{"compound": "FeIr₃", "space_group": "I4/mmm, no. 139", "method": "r2SCAN", "Fe 3d contribution to N(EF) in states per eV per Fe atom": 0.47, "Ir 5d contribution to N(EF) in states per eV per Ir atom": 0.60}
{"compound": "Ni₂InSn", "space_group": "Pmmn, no. 59", "method": "r2SCAN", "Ni 3d contribution to N(EF) in states per eV per Ni atom": 0.43, "In 5s contribution to N(EF) in states per eV per In atom": 0.071, "In 5p contribution to N(EF) in states per eV per In atom": 0.36, "Sn 5s contribution to N(EF) in states per eV per Sn atom": 0.065, "Sn 5p contribution to N(EF) in states per eV per Sn atom": 0.42}